Computed values

MgMnIn₄S₈ (space group R3m); PET-OMat-S (machine-learned potential); bulk modulus: 63 GPa
Ag3Pd2Sn (space group C2); DFT (PBEsol); bulk modulus: 136 GPa
SrRuSi₂ (space group P2₁/m); PET-OMAD-S (machine-learned potential); bulk modulus: 102 GPa
Ga₂Te₄S (space group C2/m); r2SCAN+D3(BJ); bulk modulus: 22 GPa
MgY₄In₃ (space group I4/mmm); DFT (PBEsol); bulk modulus: 60 GPa
LaNi₂In (space group P6₃/mmc); DFT (PBEsol); bulk modulus: 74 GPa
AcCuF₆ (space group R3̄m); DFT (PBEsol); bulk modulus: 106 GPa
LaZn₂GaAl (space group Imm2); DFT (PBEsol); bulk modulus: 82 GPa
Ca₂AlGaO₅ (space group P1); MACE-MPA-0+D3(BJ) (machine-learned potential); bulk modulus: 141 GPa
Ca₃Pd₂Sn₃ (space group C2/m); PET-OMAD-S (machine-learned potential); bulk modulus: 51 GPa
Ba₂MgF₆ (space group P3̄m1); DFT (PBEsol); bulk modulus: 78 GPa
ordered Hf₀.₅Ti₀.₅Ir₂Ga (space group Cmmm); DFT (PBEsol); bulk modulus: 246 GPa
Na3HClF (space group C2/m); DFT (PBEsol); bulk modulus: 26 GPa
Mg₂CuAl (space group P4mm); MACE-MPA-0 (machine-learned potential); bulk modulus: 54 GPa
Fr₃Y₂LuS₆ (space group C2/m); HSE06 hybrid DFT; bulk modulus: 44 GPa
Ti₅Cu₃ (space group Im3̄m); MACE-MPA-0 (machine-learned potential); bulk modulus: 113 GPa